Simulation summary

At the r2SCAN meta-GGA level, Heusler Pd2MnGe (space group Fm-3m) shows a total magnetic moment per atom of 1.1 μB per atom. Measurements on it find a saturation moment per atom of 0.8 μB. According to r2SCAN meta-GGA, Pd13Te2 (space group C2/m) has a total magnetic moment per atom of 0.0 μB per atom. According to r2SCAN+rVV10, the orthorhombic ZrSiTe4(010) surface (space group Cmc21, orthorhombic) has a specific surface energy of 0.2 J/m^2. At the r2SCAN meta-GGA level, monoclinic Sr2SiS4 (space group P21, monoclinic) shows a total magnetic moment per atom of 0.0 μB per atom. According to r2SCAN+rVV10, CsSmSiS4 (space group P212121) (remark: 4f moments left out) has a total magnetic moment per atom of 0.0 μB per atom. According to a thermal average over PBEsol's bands (fitted to HSE06's), Ba3ZnO4 (space group R-3c) has an n-type conductivity effective mass from HSE06 bands of 0.955 m0. At the Boltzmann equation in r2SCAN level, rhombohedral ErSiO (space group R-3m, rhombohedral) shows a fraction of the phonon thermal conductivity carried by interband tunneling at 300 K (r2SCAN BTE) of 0.68 %, a lattice thermal conductivity anisotropy ratio κ_max/κ_min at 300 K (BTE, r2SCAN) of 2.38, a smallest eigenvalue of the κ_L tensor at 300 K (r2SCAN-BTE) of 7.61 W/(m·K), a r2SCAN Boltzmann-equation mean phonon linewidth relative to frequency at 300 K of 1.10 %, a BTE-calculated mean phonon thermal conductivity κ_ph at 300 K using the r²SCAN functional of 14.58 W/(m·K) and a r2SCAN orientationally averaged lattice thermal conductivity κ_lat for 20 nm grains at 300 K of 4.25 W/(m·K). At the r2SCAN+U, with HSE06's ε∞ level, monoclinic Ba2Mn(OH)6 (space group P21/c, monoclinic) shows a highest phonon frequency at Γ with the non-analytical term correction of 3724 1/cm and a static birefringence Δn(0) of 0.86.